First-principles data

Crystal  Space group  Case  Theory  Specific surface energy [J/m²]
BiAlSiO5  No. 14  (111) slab  r²SCAN  0.97
CoSn-type PtTl  -  (0001) slab, alternative termination  r2SCAN+rVV10  0.89
Ba2GaNbO6  No. 194  (11-22) slab  r²SCAN  1.25
BiPdO4  No. 65  (100) slab  r²SCAN  0.81
MnCr2N3  P6322  (11-20) surface  r²SCAN  2.04
BaCaYRu4Si4  No. 65  (100) slab  r²SCAN  0.22
Pd5Pb3  No. 15  (31-1) slab  r²SCAN  0.88
L10 PtZn  -  (100) slab  PBEsol  1.95
AcInO3  No. 62  (100) slab  r²SCAN  1.15
Cs2Cu2ThS4  Pnnm  (110) surface  r²SCAN  0.18
Y2C2Sb  No. 12  (100) slab  r2SCAN+rVV10  0.81
B2 LaTl  -  (110) slab  r2SCAN+rVV10  0.94